Simulation summary

3C-silicon carbide, chlorine-on-carbon substitution (Cl_{C}), 3C polytype, charge +2, spin 1/2, about Td symmetry, nucleus: C with 4 Si at 1.88 to 1.89 Å, 5.25 Å from the atom with the most spin, mean of 4 alike / DD-PBE0 on HSE06 geometries (remark: the cell is far too small for this state) / A_iso(¹³C): 11.4 MHz / anisotropic ¹³C HFC A_aniso (A∥ = A_iso + 2A_aniso): 0.02 MHz / atomic spin population (Voronoi partitioning): 0.002 electrons